1. t-phase ZrO2 (space group P42/nmc) with 18.8 cation% Si, zero external stress, random alloy modelled by one Zr26Si6O64 SQS: r²SCAN+rVV10 (remark: this method missed its lab check; the monoclinic phase is strongly distorted; a more distorted form of the stress-free monoclinic phase is lower; the tetragonal cell is distorted, and is tetragonal only on average) relative energy (monoclinic phase = 0) -73.4 meV per formula unit
2. RuAl (Pm-3m), unsupported 2.95-nm-thick nanosheet with (110) faces, made, 14 atomic layers thick, [001] transport at 300 K, states projected onto atom-centered spheres: DFT (r2SCAN) (remark: magnetic here, unlike the bulk, perhaps spuriously; functionals differ widely on its moments) layer-resolved ballistic conductance fraction (layer 1 from the top, mixed Al–Ru plane) 7.6 %, layer-resolved ballistic conductance fraction (layer 2 from the top, mixed Al–Ru plane) 6.9 %, layer-resolved ballistic conductance fraction (layer 3 from the top, mixed Al–Ru plane) 6.7 %, layer-resolved ballistic conductance fraction (layer 4 from the top, mixed Al–Ru plane) 7.1 %, layer-resolved ballistic conductance fraction (layer 5 from the top, mixed Al–Ru plane) 7.1 %, layer-resolved ballistic conductance fraction (layer 6 from the top, mixed Al–Ru plane) 7.4 %
3. rearranged OH-bearing amorphous Al2O3 surface at an adsorbed HCl coverage of 3.6 nm⁻², periodic surface cell, 1.11 nm² in area: HSE06//r²SCAN+rVV10 (remark: a rebuilt layer, which a real surface needn't reach; one patch of a glass that a learned potential made) ΔE_vac vs. the unmodified surface (referenced to the potential deep in the slab) 1.97 eV
4. [La(H2O)9]^3+ + C6H4O2^2- = [La(C6H4O2)(H2O)7]^+ + 2 H2O (aqueous), ligand, in any protonation state: catecholate: PBE0-D3(BJ)/SMD//B3LYP-D4 with no outer waters (remark: the same calculation in ωB97M-V/SMD missed its lab check; the method's mean absolute error on like measurements is 8.8 log units) log₁₀ K_bind (25 °C) 20.8
5. gaseous CH3CH(CH3)NCCH2, 10 Pa diluted in 100 Pa N2: unimolecular rate theory on ωB97M-V//PBE0-D3(BJ) (remark: this method missed its lab check on main-group rates; faster routes may be missing) log k upper limit (base 10, k in s⁻¹) for total one-step unimolecular decomposition at 100 °C -12.1, log k upper limit (base 10, k in s⁻¹) for total one-step unimolecular decomposition at 200 °C -5.4, log k upper limit (base 10, k in s⁻¹) for total one-step unimolecular decomposition at 300 °C -1.2, log k upper limit (base 10, k in s⁻¹) for total one-step unimolecular decomposition at 400 °C 1.4, lower-limit temperature for total one-step unimolecular decomposition at 0.01 s⁻¹ 280 °C
6. α-quartz SiO2(0001) surface with 9.7 F atoms/nm², etch step (*O)2SiF2 + HCl(g) → (*O)SiClF2 + *OH (HCl breaking the Si-O back bond), simulation box with 1.44 nm² in-plane area: rev-vdW-DF2//r²SCAN+rVV10 (remark: not checked against measurements) E_ads = E(surface + reactant) − E(surface) − E(reactant) -0.17 eV, ΔE_rxn from isolated reactants to product 0.60 eV, product energy relative to the separated reactants at the best site found 0.16 eV
7. gas-phase dissociative ionization e⁻ + TeCl(NHMe) → Te(NHMe)⁺ + Cl + 2 e⁻: PBE0-D3(BJ)//ωB97X-D3(BJ) (remark: not checked against measurements; a ground state's spin is unsure) minimum energy thermochemically required for the reaction at 0 K 10.54 eV
8. bare Ru(0001) slab, surface Ru atom (bonded to 9 Ru, and to N of the adsorbate; 0.2 Å above the adsorbate-free surface's top heavy atom) beside the adsorbed product of the step SiH3(NiPr2) → SiH3* + NiPr2*, θ = 0.99 nm⁻²: r²SCAN on r²SCAN+rVV10 geometries (remark: the product may have lower forms) ground-state Bader charge of Ru 0.25 e, final-state Bader charge of Ru, including the core-hole charge -0.06 e